Task: estimate the r²SCAN result for amorphous indium zinc oxide (In:Zn = 1:3 in atomic ratio) with interstitial oxygen (at a site where it rests at charge 0 as a peroxide ion, with O bonded to Zn at 2.01 Å, Zn at 2.09 Å, In at 2.21 Å, and O bonded to Zn at 1.97 Å, In at 2.15 Å) (remark: a learned potential made the glass; not checked against measurements, and a related check on crystals missed; the RPA puts such levels lower in energy; one site in one model).
Answer: transition level ε(0/2-) measured down from the CBM 0.36 eV